With PBEsol, we obtain for neutral carbon at an interstitial site in Mo6AlPt (#200) (32-atom cell) a mean density of states in a window of roughly ±0.4 eV centred on EF of 0.616 states/eV per atom.
Calculations on HfNbO4 (#59) with r2SCAN (remark: doubtful) yield a mean density of states in a window of roughly ±0.4 eV centred on EF of 0.508 states/eV per atom.
With AM05, we obtain for a neutral Al vacancy (next to 3 Al, 3 Cu, 2 Ni and 3 Pt) in PtNiCuAl2 (P3m1) (30-atom cell) a mean density of states in a window of roughly ±0.4 eV centred on EF of 0.458 states/eV per atom.
Calculations on a neutral copper vacancy in infinite-layer CaCuO2 (32-atom cell) with optB88-vdW yield a mean density of states in a window of roughly ±0.4 eV centred on EF of 0.161 states/eV per atom.
Calculations on a neutral Cu vacancy in CuAlTe2 (P-3m1) (36-atom cell) with PBEsol yield a mean density of states in a window of roughly ±0.4 eV centred on EF of 0.345 states/eV per atom.
Calculations on ordered Hf0.5Zr0.5H2 (#12) with WC yield a mean density of states in a window of roughly ±0.4 eV centred on EF of 0.226 states/eV per atom.
With WC, we obtain for a neutral silicon vacancy in titanium monosilicide (TiSi) (#65) (32-atom cell) a mean density of states in a window of roughly ±0.4 eV centred on EF of 0.684 states/eV per atom.
Calculations on CuSn5O6 (#99) with LDA (remark: doubtful) yield a mean density of states in a window of roughly ±0.4 eV centred on EF of 0.140 states/eV per atom.
Calculations on a neutral tungsten-on-germanium antisite in W5Ge3 (#193) (32-atom cell) with r2SCAN yield a mean density of states in a window of roughly ±0.4 eV centred on EF of 0.590 states/eV per atom.
Calculations on Mg substituting for V in a sheet of VCl3 (12.5% Mg) with PBE (remark: doubtful) yield a mean density of states in a window of roughly ±0.4 eV centred on EF of 0.716 states/eV per atom and a DOS spin polarization near EF of 100 %.
With SCAN, we obtain for indium substituting for cadmium (next to 6 Se) in Cd3SSe2 (#164) (1 in 12) a mean density of states in a window of roughly ±0.4 eV centred on EF of 0.069 states/eV per atom.
Calculations on sodium (Na) (#194) with WC yield a mean density of states in a window of roughly ±0.4 eV centred on EF of 0.475 states/eV per atom.
With LDA (VWN), we obtain for NbWMo2S8 (#187) a mean density of states in a window of roughly ±0.4 eV centred on EF of 0.188 states/eV per atom.
With PBE+D3(BJ), we obtain for cadmium substituting for magnesium in Li2Mg (#63) (1 in 12) a mean density of states in a window of roughly ±0.4 eV centred on EF of 0.477 states/eV per atom.
With PBE, we obtain for Nb3S2O2 (#6) a mean density of states in a window of roughly ±0.4 eV centred on EF of 0.413 states/eV per atom.
With PBE, we obtain for Pb substituting for Ti in TiAlO3 (R-3) (1 in 8) a mean density of states in a window of roughly ±0.4 eV centred on EF of 0.260 states/eV per atom, a DOS spin polarization near EF of 78.81 %, a net magnetic moment of the simulation cell (spin only) of 6 Bohr magnetons and a maximum local spin moment of 0.605 Bohr magnetons.
With r2SCAN, we obtain for nitrogen substituting for boron in orthorhombic ruthenium diboride (1 in 16) a mean density of states in a window of roughly ±0.4 eV centred on EF of 0.249 states/eV per atom.
With r2SCAN, we obtain for siderite (iron carbonate) (#167) a mean density of states in a window of roughly ±0.4 eV centred on EF of 0.517 states/eV per atom, a DOS spin polarization near EF of -100 % and a maximum local spin moment of 3.677 Bohr magnetons. In experiments on it, the ordered moment is 5 μB (calcite type, for Fe, neutron diffraction).
With LAK, we obtain for ordered Sn0.1Si0.4Ge0.5 (#8) a mean density of states in a window of roughly ±0.4 eV centred on EF of 0.028 states/eV per atom.
With rSCAN, we obtain for CuMg (#221) a mean density of states in a window of roughly ±0.4 eV centred on EF of 0.276 states/eV per atom.
With PBEsol, we obtain for K2ZrWO6 (#123) (remark: doubtful) a mean density of states in a window of roughly ±0.4 eV centred on EF of 0.084 states/eV per atom.
With PBEsol, we obtain for antimony substituting for tin in A15 Zr3Sn (#223) (1 in 8) a mean density of states in a window of roughly ±0.4 eV centred on EF of 1.285 states/eV per atom.
With MS2, we obtain for ordered PtS0.8Se1.2 (#1) (remark: doubtful) a mean density of states in a window of roughly ±0.4 eV centred on EF of 0.150 states/eV per atom.
Calculations on Ta4C3P (#221) with PBE+rVV10L yield a mean density of states in a window of roughly ±0.4 eV centred on EF of 0.375 states/eV per atom.